Compound & Symmetry & System & Theory & Average nearest-neighbor distance [angstrom] & Minimum first-shell coordination distance d_min of Ti [angstrom] & Longest center-to-vertex distance in the Ti coordination polyhedron [angstrom] \\
\hline
Ti2Si2N4SO & Cm & -1.5% biaxial strain in the (001) plane, other dimensions held & PBE & 1.787 & 1.859 & 2.256 \\